{"compound": "trigonal BaBeSiO4", "space_group": "P31c", "method": "r2SCAN+rVV10", "mass density [g/cm^3]": 4.40, "ΔE vs. competing phases [meV atom⁻¹]": -9, "cohesive energy [eV per atom]": 6.43}
{"compound": "cubic Na2PtH6", "space_group": "Fm-3m", "method": "r2SCAN+rVV10", "mass density [g/cm^3]": 4.38, "cohesive energy [eV per atom]": 2.92}
{"compound": "trigonal Ti2CTe2", "space_group": "P-3m1", "method": "r2SCAN+rVV10", "mass density [g/cm^3]": 6.38, "ΔE vs. competing phases [meV atom⁻¹]": 133, "cohesive energy [eV per atom]": 5.28, "electronic DOS g(E_F) [per eV per atom]": 0.84}
{"compound": "Cs2HfO3", "space_group": "Cmcm", "method": "r2SCAN meta-GGA", "mass density [g/cm^3]": 6.33, "ΔE vs. competing phases [meV atom⁻¹]": -71, "cohesive energy [eV per atom]": 5.40}
{"compound": "SrCd2As2", "space_group": "P-3m1", "method": "r2SCAN+rVV10", "mass density [g/cm^3]": 6.03, "ΔE vs. competing phases [meV atom⁻¹]": -93, "cohesive energy [eV per atom]": 2.93}
{"compound": "SrHgS2", "space_group": "C2/m", "method": "r2SCAN meta-GGA", "mass density [g/cm^3]": 5.10, "ΔE vs. competing phases [meV atom⁻¹]": 56}
{"compound": "orthorhombic Mo3NiB3", "space_group": "Cmcm", "method": "r2SCAN+rVV10", "mass density [g/cm^3]": 8.82, "ΔE vs. competing phases [meV atom⁻¹]": -3, "cohesive energy [eV per atom]": 6.50, "electronic DOS g(E_F) [per eV per atom]": 0.35}
{"compound": "cubic Re3Tc", "space_group": "Pm-3m", "method": "r2SCAN meta-GGA", "mass density [g/cm^3]": 18.62, "ΔE vs. competing phases [meV atom⁻¹]": 60, "cohesive energy [eV per atom]": 7.16, "electronic DOS g(E_F) [per eV per atom]": 0.86}
{"compound": "NaSb", "space_group": "P4/mmm", "method": "r2SCAN meta-GGA", "mass density [g/cm^3]": 4.68, "ΔE vs. competing phases [meV atom⁻¹]": 45, "cohesive energy [eV per atom]": 2.22, "electronic DOS g(E_F) [per eV per atom]": 0.29, "measured": "NaSb (P21/c): density = 4.03 g/cm³ (X-ray)"}
{"compound": "monoclinic CsSb2ClF6", "space_group": "Cm", "method": "r2SCAN+rVV10", "mass density [g/cm^3]": 4.50, "cohesive energy [eV per atom]": 3.80}
{"compound": "tetragonal KNb3O7", "space_group": "I-4m2", "method": "r2SCAN meta-GGA", "mass density [g/cm^3]": 5.28, "ΔE vs. competing phases [meV atom⁻¹]": 48, "cohesive energy [eV per atom]": 6.38, "electronic DOS g(E_F) [per eV per atom]": 0.15}
{"compound": "SrHgF4", "space_group": "I4/mcm", "method": "GGA-PBEsol", "mass density [g/cm^3]": 6.53}